HSE06 hybrid DFT run on orthorhombic ordered Sn0.6Si0.3Ge0.1 in Imm2 finished: mixing energy relative to Sn3Si2 and Sn3Ge2 in the Imma structure = 2.799 meV per atom